Formula	System	Theory	Remark	Result
bare (111) slab of bixbyite-phase In₂O₃	surface In atom (bonded to 5 O, and to N of the adsorbate; 0.9 Å below the adsorbate-free surface's top heavy atom; one of 2 alike) beside intact adsorbed Hf(NEtMe)4, adsorbed at an areal density of 0.56/nm²	r2SCAN ΔSCF on r2SCAN+rVV10 geometries	its lab check passed, but had no case like this	binding energy offset of the indium 3d5/2 photoemission peak from the substrate's own peak 0.09 eV; initial-state component of the In 3d5/2 binding energy shift with respect to the substrate line 0.11 eV; In 3d5/2 final-state shift vs. the substrate line -0.02 eV
hydroxyl-covered (0001) face of alpha-Al₂O₃ bearing 15.3 bridged OH groups per square nanometre	In atom (in CH3In; bonded to C, and to 3 O of the surface) of the adsorbed product of the step O-H* + O-InMe2* → (O)2InMe* + CH4 (earlier: InMe3 binds at O-H and loses Me as CH4), adsorbed at an areal density of 0.73/nm²	HSE06 ΔSCF on r2SCAN+rVV10 geometries	not checked against measurements; the product may have lower forms	In 3d5/2 chemical shift with respect to In bonded to 3 C in trimethylindium (TMI) vapor -1.89 eV